* trigonal Sb4Te7Y in #164, Mn substituting for Sb (6-fold site), 1 in 12: HSE06+D3(BJ) electronic DOS in a window of about ±0.4 eV centered on the Fermi energy 0.326 states/eV per atom, spin polarization around the Fermi energy 0.67 %, cell spin magnetic moment 5.035 μ_B, maximum atom-resolved spin moment 4.588 μ_B